Calculated properties

When N_i in Hf in P63/mmc, #194 (lowest-energy site, N coordinated by 6 Hf) is calculated with r2SCAN, the N vibrational energy ħω (lowest of three modes, frozen host lattice) is 62 meV, the second-lowest of the three local vibrational mode energies of N (host atoms fixed) is 62 meV and the energy of the highest of the three local vibrational modes of N in a frozen host lattice is 62 meV. We ran r2SCAN on N_i in AlRh in Pm-3m, #221 (alternative low-energy configuration, N coordinated to 2 Al and 4 Rh, 1.49 Å from the closest Al site of the defect-free lattice) and found that its N vibrational energy ħω (lowest of three modes, frozen host lattice) is 32 meV, its second-lowest of the three local vibrational mode energies of N (host atoms fixed) is 53 meV and its energy of the highest of the three local vibrational modes of N in a frozen host lattice is 112 meV.